Simulation summary

crystal & symmetry & case & method & remark & defect formation enthalpy ΔH$_{f}$ [eV] \\
\hline
trigonal ScGeBi$_{3}$Te$_{7}$ & P3m1, #156 & neutral vacancy on the Bi sublattice (V$_{Bi}$) (site 2 of 3), vs. pure elements, 36 atoms/cell & DFT-LDA & doubtful: it includes the strain energy of another functional's geometry & 2.2 \\
rhombohedral SnMgSTe & R3m, #160 & neutral vacancy on the Te sublattice (V$_{Te}$), vs. pure elements, 28 atoms/cell & rev-vdW-DF2 & - & 1.5 \\
W4Se7Te & Pm & neutral Se vacancy (site 4 of 7), 24-atom cell, from the pure elements & DFT (PBE) & doubtful: it includes the strain energy of another functional's geometry & 2.8 \\
trigonal CdZn$_{3}$O$_{4}$ & P3m1, #156 & neutral vacancy on the Zn sublattice (V$_{Zn}$) (site 1 of 3), vs. pure elements, 32 atoms/cell & DFT (PBE) & - & 5.1 \\
monoclinic Ba$_{2}$LaTaO$_{6}$ & C2/m, #12 & neutral vacancy on the O sublattice (V$_{O}$) (4-fold site), vs. pure elements, 30 atoms/cell & MACE-MPA-0 (machine-learned potential) & - & 6.3 \\
trigonal WMoSe$_{3}$Te & P3m1, #156 & neutral vacancy on the W sublattice (V$_{W}$), vs. pure elements, 24 atoms/cell & PET-OMat-S+D3(BJ) (machine-learned potential) & - & 4.3 \\
orthorhombic Mg$_{3}$HgO$_{4}$ & Cmmm, #65 & neutral vacancy on the O sublattice (V$_{O}$) (next to 2 Hg and 4 Mg), vs. pure elements, 32 atoms/cell & PBE+D3(BJ) & doubtful: it includes the strain energy of another functional's geometry & 3.1 \\
orthorhombic AuAg$_{3}$ & Cmmm, #65 & neutral Ag-on-Au antisite (Ag$_{Au}$), Au-rich limit, 32-atom supercell & SevenNet-l3i5 (machine-learned potential) & - & 0.2 \\
tetragonal ZrAl$_{3}$ & - & neutral vacancy on the Al sublattice (V$_{Al}$) (site 1 of 3), Al-rich limit, 40-atom supercell & PET-MAD-S 1.6 (machine-learned potential) & - & 1.5 \\
ReTcO6 & P4/mmm & neutral Re-on-Tc antisite, 32-atom cell, from the pure elements & DFT (PBE) & - & -1.6 \\
triclinic In$_{5}$AlAs$_{6}$ & P1, #1 & neutral Al-on-As antisite (Al$_{As}$) (site 1 of 6), vs. pure elements, 36 atoms/cell & PET-MAD-S 1.6 (machine-learned potential) & - & 2.9 \\
cubic Na$_{3}$SbO$_{3}$ & I$\bar{4}$3m, #217 & neutral vacancy on the Sb sublattice (V$_{Sb}$), vs. pure elements, 28 atoms/cell & MACE-MPA-0 (machine-learned potential) & - & 7.1 \\
trigonal AuCu$_{2}$I$_{3}$ & P3m1, #156 & neutral vacancy on the Cu sublattice (V$_{Cu}$) (site 2 of 4), vs. pure elements, 36 atoms/cell & DFT-LDA & doubtful: it includes the strain energy of another functional's geometry & -0.2 \\
SrZn2Sb2 & P-3m1 & neutral Sb vacancy, 30-atom cell, from the pure elements & DFT (r2SCAN) & doubtful: it includes the strain energy of another functional's geometry & 2.5 \\
monoclinic In$_{3}$Ga$_{2}$P$_{3}$As$_{2}$ & Cm, #8 & neutral Ga-on-In antisite (Ga$_{In}$) (next to 1 As and 3 P), vs. pure elements, 30 atoms/cell & revPBE+D3(BJ) & doubtful: it includes the strain energy of another functional's geometry & -0.2 \\
In2AlGaN4 & Pm & neutral In-on-Ga antisite, 32-atom cell, from the pure elements & DFT-LDA & - & 1.4 \\
Hf3W3C5 & Cm & neutral W vacancy (site 2 of 2), 33-atom cell, from the pure elements & MACE-MPA-0 (machine-learned potential) & - & 3.3 \\
half-Heusler MgAuSn & F-43m & neutral Mg vacancy, 24-atom cell, from the pure elements & DFT (PBE) & - & 1.7 \\
tetragonal Ti$_{2}$TaNi$_{2}$Al$_{11}$ & P4mm, #99 & neutral Ti-on-Ni antisite (Ti$_{Ni}$) (next to 12 Al), vs. pure elements, 32 atoms/cell & DFT (PBE) & - & 0.5 \\
zinc blende AlP & F$\bar{4}$3m, #216 & neutral P-on-Al antisite (P$_{Al}$), P-rich limit, 54-atom supercell & DFT (PBEsol) & - & 1.7 \\
orthorhombic Co$_{2}$Ni$_{3}$Al$_{5}$ & Cmmm, #65 & neutral Al-on-Ni antisite (Al$_{Ni}$) (site 1 of 2), vs. pure elements, 40 atoms/cell & DFT (PBEsol) & - & 1.7 \\
rhombohedral InGaN$_{2}$ & R3m, #160 & neutral In-on-Ga antisite (In$_{Ga}$), vs. pure elements, 28 atoms/cell & PET-OMat-S (machine-learned potential) & - & 0.9 \\
tetragonal BaSrTi$_{2}$O$_{6}$ & P4mm, #99 & neutral vacancy on the O sublattice (V$_{O}$) (site 1 of 4), vs. pure elements, 30 atoms/cell & DFT (PBE) & - & 5.3 \\
monoclinic Hf$_{3}$Zr$_{2}$N$_{5}$ & C2/m, #12 & neutral vacancy on the N sublattice (V$_{N}$) (next to 3 Hf and 3 Zr), vs. pure elements, 30 atoms/cell & DFT (PBEsol) & doubtful: it relaxed to a cell whose proportions differ from the given one's by over 8% & 3.6 \\